Simulation summary

Calculations on the Ca–Fe complex (Ca_Ga–Fe_Ga) in Ga1 N1 (charge 0, spin 2, about Cs symmetry, nucleus: Ga with 4 N at 1.92 to 1.96 Å, 3.25 Å from the atom with the most spin, mean of 2 alike) with r²SCAN on HSE06 geometries (remark: the sign means little, as η is near 1) yield a ⁶⁹Ga quadrupole coupling constant of 13.3 MHz.

With DFT-HSE06, we obtain for Rh on Ga's site in β-Ga2O3 (space group C2/m) (charge +2, spin 1, on the Ga site with 6 O at a mean 2.00 Å, about Cs symmetry, nucleus: Ga with 4 O at 1.81 to 1.91 Å, 3.41 Å from the atom with the most spin, mean of 2 alike) a ⁶⁹Ga quadrupole coupling constant of 28.4 MHz, a nuclear quadrupole coupling asymmetry η of 0.10, an atomic spin population (Voronoi partitioning) of -0.001 electrons, a PAW-sphere s spin population of the atom of -0.002 electrons, a p-orbital spin population in the atom's PAW sphere of -0.002 electrons and a d contribution to the site's PAW-sphere spin magnetisation of 0.003 electrons.